Computed values

1. Bi2Sb2S3Te3 (Cm): LDA atomic volume 28 A^3/atom
2. TaNbC (P-3m1), (11-20) plane strained biaxially by +1.5%: r²SCAN atomic volume 14 A^3/atom
3. GeIn (Pm-3m): PBE atomic volume 23 A^3/atom
4. Sc2Cr2Fe2O9 (Pbam): PBE+U atomic volume 12 A^3/atom